First-principles data

1. GdLiO2 (Pnma, No. 62), (011) slab: DFT (r2SCAN) surface energy 0.94 J/m²
2. Pd2Te (Cmc21), (130) surface: DFT (r2SCAN) surface energy 0.54 J/m²
3. As3Cd2PSi2 (C2, No. 5), (30-1) slab: DFT (r2SCAN) surface energy 0.69 J/m²
4. Ga3RhSc (Pnma, No. 62), (101) slab: DFT (r2SCAN) surface energy 1.21 J/m²
5. marcasite-type RuTe2 (Pnnm), (101) surface: DFT (r2SCAN) surface energy 0.74 J/m²
6. B2Cr5Si (I4/mcm, No. 140), (103) slab: DFT (r2SCAN) surface energy 2.68 J/m²
7. B6Nb2Ta (P6/mmm, No. 191), (11-26) slab: r²SCAN+rVV10 surface energy 2.32 J/m²
8. NiSb2O4 (P42/mbc), (100) surface: DFT (r2SCAN) surface energy 0.49 J/m²
9. IrSc3Si3 (Pnma, No. 62), (001) slab: DFT (r2SCAN) surface energy 1.59 J/m²
10. orthorhombic tungsten hexafluoride, (230) slab: r²SCAN+rVV10 surface energy 0.14 J/m²
11. sudburyite (palladium antimonide), (20-21) slab: DFT (r2SCAN) surface energy 0.77 J/m²
12. CaB2O4 (Pbcn), (102) surface: r²SCAN+rVV10 surface energy 0.73 J/m²
13. InMg16Sr2 (Cm, No. 8), (20-1) slab: DFT (r2SCAN) surface energy 0.71 J/m²
14. AgInTe4Zn2 (I-42m, No. 121), (110) slab: r²SCAN+rVV10 surface energy 0.41 J/m²
15. B2NiTa (Pnma, No. 62), (101) slab, non-spin-polarized: DFT (r2SCAN) surface energy 3.09 J/m²
16. Ag2CdSiTe4 (I-42m, No. 121), (102) slab: r²SCAN+rVV10 surface energy 0.40 J/m²